First-principles data

- TiFeRuSn (F-43m): DFT (r2SCAN) shear modulus 108 GPa, Young's modulus 270 GPa, Poisson ratio 0.25, density 9.20 g/cm³, hydrostatic bulk modulus 177 GPa, universal anisotropy index 0.01
- tetragonal MoPt₂Ag (P4/mmm): DFT (r2SCAN) unscreened plasma energy of free electrons 5.97 eV, least unscreened plasma energy over polarisations 5.57 eV, plasmonic quality −ε1/ε2 at 633 nm 0.11, sunlight absorbed by an opaque piece 33 %, daylight through a 10 nm film 15 %, width of hyperbolic range 0.00 eV
- Mg5Sn2Si2 (Cmce): DFT (r2SCAN) volume 21 Å³ per atom
- orthorhombic CsK₂AgBr₄ (Cmcm): r2SCAN+rVV10 electron mass (along a) 0.35 m_e, electron mass (along c) 0.51 m_e, electron mass (along b) 0.53 m_e
- tetragonal Ag₂Sb₃Te₃Se₂ (I4/mmm): r2SCAN+rVV10 reflectance (450 nm) 67 %, reflectance (550 nm) 68 %, reflectance (633 nm) 67 %, reflectance (650 nm) 67 %
- trigonal Mg₃Ni₉C₂P (P3̄m1): DFT (r2SCAN) permittivity at 633 nm (ε1) -5.6, permittivity at 633 nm (ε2) 15
- tetragonal La₂Au₄Ga₃Ge (P4̄m2): DFT (r2SCAN) mean Bader basin volume (La) 22.5 Å³, mean Bader basin volume (Au) 24.8 Å³, mean Bader basin volume (Ga) 15.6 Å³, mean Bader basin volume (Ge) 18.0 Å³
- monoclinic AgMo(SO₄)₂ (C2/m): r2SCAN+U elastic constant (C44) 24.6 GPa, elastic constant (C55) 17.3 GPa, elastic constant (C66) 23.8 GPa, elastic constant (C15) -13.8 GPa, elastic constant (C25) -21.2 GPa, elastic constant (C35) -17.8 GPa
- tetragonal Li₂BeBr₄ (I4̄2m): r2SCAN+rVV10 electrons per atom (filled shells, Br 4p) 5.5, band centre from the valence band top (filled shells, Br 4p) -1.25 eV
- Sc6IrAu5 (Cmmm): DFT (r2SCAN) unscreened plasma energy of free electrons 4.87 eV, least unscreened plasma energy over polarisations 4.34 eV, lowest plasmon 11.99 eV, plasmonic quality −ε1/ε2 at 633 nm 0.60, sunlight absorbed by an opaque piece 40 %, daylight through a 10 nm film 58 %
- tetragonal Sr₂Ag₃ZnGe₄ (P4̄m2): DFT (r2SCAN) absorption of a small sphere in water (400 to 700 nm) 22 μm²/μm³, absorption of a small sphere in water (700 to 1350 nm) 7.1 μm²/μm³
- tetragonal BaCa₂BiAs (P4mm): r2SCAN+rVV10 gap slope with pressure 76.8 meV/GPa, computed gap slope with log volume -1.97 eV, computed least direct gap slope with log volume -1.53 eV, hydrostatic bulk modulus 25.7 GPa
- tetragonal Cs₂TlBiO₄ (I4̄): DFT (r2SCAN) field gradient Vzz (Tl) 16.2 ×10²¹ V/m², field gradient's asymmetry (Tl) 0.00, field gradient Vzz (Bi) 5.06 ×10²¹ V/m², field gradient's asymmetry (Bi) 0.00, quadrupole coupling size (Bi) 51.7 MHz, highest NQR line (Bi) 8.61 MHz
- tetragonal Lu₂Mo₃O₁₂ (P4̄2₁m): hybrid DFT (HSE06) computed least direct gap 5.02 eV, computed band gap with spin-orbit coupling 4.95 eV
- tetragonal YAuBi₂ (P4/nmm): r2SCAN+rVV10 interband ε2 (0.5 eV) 86, interband ε2 (0.75 eV) 42, interband ε2 (1 eV) 31, interband ε2 (1.25 eV) 35, interband ε2 (1.5 eV) 33, interband ε2 (2 eV) 29
- orthorhombic ordered Sr₁.₅Ca₁.₅Au₂ (Amm2): DFT (r2SCAN) mean Bader charge (Sr) 1.29 e, mean Bader charge (Ca) 1.02 e, mean Bader charge (Au) -1.73 e
- monoclinic Cs₄ZnO₃ (P2₁/c): r2SCAN+rVV10 mean Bader basin volume (Cs) 34.0 Å³, mean Bader basin volume (Zn) 13.7 Å³, mean Bader basin volume (O) 18.2 Å³
- orthorhombic Sr₃Ge₅ (Cmcm): DFT (r2SCAN) electrons per atom (filled shells, Ge 4s) 1.6, band centre from the Fermi level (filled shells, Ge 4s) -8.21 eV, electrons per atom (filled shells, Ge 4p) 3.1, band centre from the Fermi level (filled shells, Ge 4p) -2.80 eV
- monoclinic C₁₆H₆S₆ (C2/c): r2SCAN+rVV10 electron effective mass 7.60 electron masses
- monoclinic YMg₃Ir (P2₁/m): DFT (r2SCAN) elastic constant (C46) 3.8 GPa
- orthorhombic RaFeN₃ (Cmcm): DFT (r2SCAN) electrons per atom (filled shells, Fe 3d) 6.3, band centre from the valence band top (filled shells, Fe 3d) -3.34 eV, electrons per atom (filled shells, N 2p) 3.8, band centre from the valence band top (filled shells, N 2p) -4.87 eV
- Ca4Ag2Zn (R-3m): DFT (r2SCAN) interband ε2 (3 eV) 4.5, interband ε2 (5 eV) 2.7
- tetragonal SnSbO₄ (I4₁md): DFT (r2SCAN) mean Bader basin volume (Sn) 10.6 Å³, mean Bader basin volume (Sb) 11.8 Å³, mean Bader basin volume (O) 13.7 Å³
- triclinic CdGaF₅·7H₂O (P1̄): r2SCAN+rVV10 nearest neighbours (O–H) 0.97 Å, nearest neighbours (H–F) 1.63 Å, nearest neighbours (Ga–F) 1.87 Å, nearest neighbours (Cd–O) 2.24 Å